crystal & symmetry & system & method & remark & result \\
\hline
hexagonal niobium molybdenum aluminum carbide (Nb$_2$Mo$_2$AlC$_3$) & P6$_3$/mmc & O$_{i}$ defect & LDA & - & E$_b$ of one added O atom 4.13 eV; change in cell volume induced by one extra oxygen atom 3.1 Å³; difference in total cell magnetic moment (with minus without one interstitial O atom) 0.00 Bohr magnetons \\
Sc2InN & P63/mmc & interstitial O & r²SCAN & - & E$_b$ of one added O atom 4.31 eV; change in cell volume induced by one extra oxygen atom 8.6 Å³; difference in total cell magnetic moment (with minus without one interstitial O atom) 0.00 Bohr magnetons \\
orthorhombic BTa$_4$Te$_8$ & Pbam & O$_{i}$ defect & r2SCAN+rVV10 & with the framework broken & E$_b$ of one added O atom 2.34 eV \\
Mn2Fe7 & P-3m1 & interstitial O & r²SCAN & with a doubt in its output & E$_b$ of one added O atom 1.96 eV \\
tetragonal LaTi$_2$Ir$_2$ intermetallic & I4/mmm & O$_{i}$ defect & r²SCAN & - & E$_b$ of one added O atom 3.41 eV; change in cell volume induced by one extra oxygen atom 4.3 Å³; difference in total cell magnetic moment (with minus without one interstitial O atom) 0.00 Bohr magnetons \\
trigonal mercury antimonide (HgSb$_2$) & P$\bar{3}$m1 & O$_{i}$ defect & r2SCAN+rVV10 & - & E$_b$ of one added O atom 1.09 eV; change in cell volume induced by one extra oxygen atom 20.9 Å³; difference in total cell magnetic moment (with minus without one interstitial O atom) 0.00 Bohr magnetons \\
cubic WMo$_3$ intermetallic & Fm$\bar{3}$m & O$_{i}$ defect & LDA & - & E$_b$ of one added O atom 0.61 eV; change in cell volume induced by one extra oxygen atom 8.1 Å³; difference in total cell magnetic moment (with minus without one interstitial O atom) 0.00 Bohr magnetons \\
hexagonal titanium molybdenum germanide (Ti$_4$MoGe$_3$) & P6$_3$22 & O$_{i}$ defect & r²SCAN & - & E$_b$ of one added O atom 5.56 eV; change in cell volume induced by one extra oxygen atom -3.6 Å³; difference in total cell magnetic moment (with minus without one interstitial O atom) 0.00 Bohr magnetons \\
zinc-blende InN & - & O$_{i}$ defect & r²SCAN & - & E$_b$ of one added O atom -0.91 eV; change in cell volume induced by one extra oxygen atom 10.8 Å³; difference in total cell magnetic moment (with minus without one interstitial O atom) 0.00 Bohr magnetons \\
trigonal C$_6$FeMn$_2$N$_6$ & P$\bar{3}$1m & O$_{i}$ defect & r²SCAN & with a doubt in its output & E$_b$ of one added O atom 1.27 eV \\
Nb3Si & I-4 & interstitial O & r²SCAN & - & E$_b$ of one added O atom 3.06 eV; change in cell volume induced by one extra oxygen atom 7.4 Å³; difference in total cell magnetic moment (with minus without one interstitial O atom) 0.00 Bohr magnetons \\
tetragonal magnesium zirconium nitride (MgZr$_4$N$_5$) & I4/m & O$_{i}$ defect & r²SCAN & - & E$_b$ of one added O atom 0.58 eV; change in cell volume induced by one extra oxygen atom 11.9 Å³; difference in total cell magnetic moment (with minus without one interstitial O atom) 0.00 Bohr magnetons \\
monoclinic Ba$_2$Au$_2$In intermetallic & C2/c & O$_{i}$ defect & r²SCAN & - & E$_b$ of one added O atom 3.93 eV; change in cell volume induced by one extra oxygen atom 6.8 Å³; difference in total cell magnetic moment (with minus without one interstitial O atom) 0.00 Bohr magnetons \\
cubic molybdenum zinc nitride (Mo$_3$Zn$_2$N) & P4$_1$32 & O$_{i}$ defect & r²SCAN & - & E$_b$ of one added O atom 0.80 eV; change in cell volume induced by one extra oxygen atom 11.1 Å³; difference in total cell magnetic moment (with minus without one interstitial O atom) 0.00 Bohr magnetons \\
orthorhombic CdSTe$_4$Zn$_4$ & Imm2 & O$_{i}$ defect & r2SCAN+rVV10 & - & E$_b$ of one added O atom 0.53 eV; change in cell volume induced by one extra oxygen atom 10.6 Å³; difference in total cell magnetic moment (with minus without one interstitial O atom) 0.00 Bohr magnetons \\
LTO La$_2$NiO$_4$ & - & O$_{i}$ defect & r2SCAN+U & - & E$_b$ of one added O atom -0.31 eV; change in cell volume induced by one extra oxygen atom 9.0 Å³; difference in total cell magnetic moment (with minus without one interstitial O atom) 0.00 Bohr magnetons; magnitude of the volume change on inserting one O atom 9.04 Å³ \\
Co7O2(AsO6)(AsO4) & Imma & interstitial O & r2SCAN+U & - & E$_b$ of one added O atom -1.25 eV; change in cell volume induced by one extra oxygen atom 8.3 Å³; difference in total cell magnetic moment (with minus without one interstitial O atom) 0.00 Bohr magnetons; magnitude of the volume change on inserting one O atom 8.31 Å³ \\
Ta4N5 & I4/m & interstitial O & r²SCAN & - & E$_b$ of one added O atom -0.54 eV; change in cell volume induced by one extra oxygen atom 8.4 Å³; difference in total cell magnetic moment (with minus without one interstitial O atom) 0.00 Bohr magnetons \\
orthorhombic hafnium boride (Hf$_2$B$_3$) & Cmcm & O$_{i}$ defect & r²SCAN & - & E$_b$ of one added O atom 3.03 eV; change in cell volume induced by one extra oxygen atom 9.5 Å³; difference in total cell magnetic moment (with minus without one interstitial O atom) 0.00 Bohr magnetons \\
monoclinic Co4Al13 & C2/m & interstitial O & r²SCAN & - & E$_b$ of one added O atom 3.28 eV; change in cell volume induced by one extra oxygen atom 6.1 Å³; difference in total cell magnetic moment (with minus without one interstitial O atom) 0.00 Bohr magnetons \\
MgSi & P21/m & interstitial O & LDA & - & E$_b$ of one added O atom 4.57 eV; change in cell volume induced by one extra oxygen atom 6.5 Å³; difference in total cell magnetic moment (with minus without one interstitial O atom) 0.00 Bohr magnetons \\
Al$_2$C$_3$Ti$_5$ MAX phase & - & O$_{i}$ defect & r²SCAN & - & E$_b$ of one added O atom 3.88 eV; change in cell volume induced by one extra oxygen atom 1.1 Å³; difference in total cell magnetic moment (with minus without one interstitial O atom) 0.00 Bohr magnetons \\
Sc5TaN6 & C2/m & interstitial O & r²SCAN & - & E$_b$ of one added O atom 0.34 eV; change in cell volume induced by one extra oxygen atom 13.6 Å³; difference in total cell magnetic moment (with minus without one interstitial O atom) 0.00 Bohr magnetons \\
orthorhombic calcium lutetium oxide (CaLu$_2$O$_4$) & Pnma & O$_{i}$ defect & r²SCAN & - & E$_b$ of one added O atom -0.80 eV; change in cell volume induced by one extra oxygen atom 8.6 Å³; difference in total cell magnetic moment (with minus without one interstitial O atom) 0.00 Bohr magnetons \\